We ran r2SCAN on an O atom (bonded to 2 In, 1 Ga and 1 Zn; 3.11 Å from the defect) at an O vacancy (charge 0; the missing O was bonded to 2 In and 2 Zn; nearest metals In at 1.7 Å, Zn at 1.8 Å, In at 2.4 Å, Ga at 3.0 Å and Zn at 3.5 Å) in InGaZnO4 with an amorphous structure (remark: such values missed their lab check; a learned potential made the glass; includes a lasting rearrangement of the glass) and found that its quadrupole coupling C_Q of ¹⁷O is 3.24 MHz and its field-gradient asymmetry η is 0.77.